| crystal | theory | resistance-area product [fΩ m²] |
|---|---|---|
| a Σ3(112) grain boundary in Cu | LDA (SIESTA, on a learned potential's structure, single-ζ, mesh ang: 28, reach ang: 10, transmission mesh ang: 130) | 0.101 |